1. alpha-aluminum oxide, Ni in an interstitial position (Ni$_\text{i}$), net magnetization 0 μB (q = 0), 1 μB (q = -1): HISS (remark: one charge is never the lowest (negative U); from an extrapolated curve; such values missed their lab check) reorganization energy in charge state -1, from the optimized geometry of charge state 0 1.77 eV, Huang–Rhys factor S for relaxation in charge state -1 from the geometry of charge state 0 44
2. a-InZnO (In:Zn = 1:5), Zn atom (bonded to 4 O; 2.37 Å from the defect) at interstitial H (charge +1; as a hydroxyl; nearest metals Zn at 2.4 Å, Zn at 2.4 Å, Zn at 2.5 Å, Zn at 2.6 Å and Zn at 2.7 Å): LAK on r2SCAN geometries (remark: such values missed their lab check; a learned potential made the glass; includes a lasting rearrangement of the glass) ⁶⁷Zn NMR quadrupolar coupling parameter C_Q -14.7 MHz